Computed values

rhombohedral GeBi2Te4 in R-3m, No. 166; rev-vdW-DF2; formation energy -0.19 eV per atom [experimental value: formation enthalpy = -149.8 kJ/mol (298 K, EMF)]
monoclinic In5AlSb6 in Pm, No. 6; SevenNet-0 (machine-learned potential); formation energy -0.12 eV per atom
rhombohedral Y2O3 in R-3c, No. 167; LDA; formation energy -3.89 eV per atom [experimental value: Y2O3 (cubic, Ia-3): formation enthalpy = -455.4 kcal/mol (298 K)]
monoclinic BaSe2 in C2/c, No. 15; PET-MAD-S 1.6 (machine-learned potential); formation energy -1.64 eV per atom
monoclinic NbNO in C2/m, No. 12; MACE-MPA-0 (machine-learned potential); formation energy -1.73 eV per atom
tetragonal KLaZrTiO6 in I-4, No. 82; MS2; formation energy -3.29 eV per atom
orthorhombic ZrTi2V2N5 in Immm, No. 71; SCAN (remark: doubtful: it includes the strain energy of another functional's geometry); formation energy -1.60 eV per atom
PtPd3Si2Ge2 in Cmc21; LAK (remark: doubtful: it includes the strain energy of another functional's geometry); formation energy -0.34 eV per atom
monoclinic Ta3NbN4O4 in Cm, No. 8; r²SCAN; formation energy -2.08 eV per atom
cubic Si4Ge3C in P-43m, No. 215; r²SCAN; formation energy 0.21 eV per atom
MoP in P-6m2; PET-OMAD-S (machine-learned potential); formation energy -0.76 eV per atom
In3GaSe3S3 in P1; rVV10 (remark: doubtful: it includes the strain energy of another functional's geometry); formation energy -0.53 eV per atom